Calculated properties

We ran rev-vdW-DF2 on CoCp(CO)2 adsorbed on Co/Si-terminated CoSi2(110) and found that its shortest adsorbate-to-substrate Co–Si bond distance is 2.23 Å, its d$_{min}$(Co_ads-Co_surf) is 2.49 Å, its shortest adsorbate-to-substrate C–Si bond distance is 1.99 Å, its shortest adsorbate-to-substrate C–Co bond distance is 2.01 Å, its longest cobalt-carbon bond length in the adsorbate is 2.23 Å and its r$_{max}$(C–C), adsorbate-internal bonds is 1.52 Å.
When CoCl on Co/Si-terminated CoSi(100) is calculated with rev-vdW-DF2, the shortest adsorbate-to-substrate Co–Si bond distance is 2.18 Å, the d$_{min}$(Co_ads-Co_surf) is 2.48 Å, the shortest adsorbate-to-substrate Cl–Co bond distance is 2.30 Å and the d(Co–Cl) in the adsorbate is 2.20 Å.